Within transition-state theory on ωB97M-V//r2SCAN+rVV10, the reaction CH3* + H* → CH4(g) (recombinative desorption) at two top atoms that face each other across a trough (In-CH3 and P-H) on otherwise unpassivated InP(110) surface (1.47 nm² cell) (remark: r2SCAN+rVV10 missed its lab check on barriers) is found to have a decadic logarithm of the kinetic constant for passing over the barrier, k in s⁻¹, at 400 °C of 2.1, a decadic logarithm of the kinetic constant for passing over the barrier, k in s⁻¹, at 550 °C of 3.9 and a decadic logarithm of the kinetic constant for passing over the barrier, k in s⁻¹, at 700 °C of 5.2.
Within r2SCAN, zinc substituting for silicon near the interface of amorphous SiO2 on amorphous InGaZnO4, model 2 (0.9 Å into the amorphous SiO2 from interface 2, at a site bonded to 4 O, Fermi level at the VBM of amorphous InGaZnO4, against hcp Zn and Si) (remark: one site in one model; includes a wider rearrangement of the stack; not converged with the cell's size; not checked against measurements) is found to have an E_f (q = -2) of 8.18 eV.
A Ca-for-Hf substitution in m-HfO2 (charge -1, spin 1/2, about C1 symmetry, nucleus: Hf with 7 O at 2.04 to 2.20 Å, 2.09 Å from the atom with the most spin) was studied in HSE06 (remark: this charge is never the stable one; the isotropic part lacks core polarization), where its ¹⁷⁷Hf HFC principal value A_ii (lowest in magnitude) equals -20.2 MHz, its ¹⁷⁷Hf HFC principal value A_ii (second largest in magnitude) equals -21.4 MHz and its ¹⁷⁷Hf A-tensor eigenvalue of largest magnitude equals -23.2 MHz.
Within r2SCAN, polar orthorhombic (Pca21) ZrO2 with uncompensated vacancies on 3.12% of the O sites ((001) film at +2% biaxial strain, Zr32O62 cell, uniform polarization reversal through the tetragonal structure) (remark: not checked against measurements; an electronic state is unsure; the tetragonal structure is distorted) is found to have an energy of the switched state referenced to the as-built state, dopants staying on the same sites of 0.1 meV per formula unit and a P_s along c (ΔP/2) of 45.6 μC cm⁻².